First-principles data

Ho(TeO3)Cl (Pnma), (010) surface, ending in O over HoTeOCl, from the bulk band edges by r2SCAN (remark: 4f levels left out) → ionization potential 7.60 eV